First-principles data

* B2 HfCo, in the unit cell of HfRu: DFT-PBEsol average nearest-neighbour interatomic distance 2.774 angstrom, average nearest-neighbor distance at the 8-coordinate Co site 2.774 angstrom
* rock-salt rubidium bromide, -3% uniaxial deformation along [001], cell otherwise fixed: DFT-PBEsol average nearest-neighbour interatomic distance 3.329 angstrom, shortest Rb nearest-neighbour distance 3.329 angstrom, longest Rb bond length in the first coordination shell 3.432 angstrom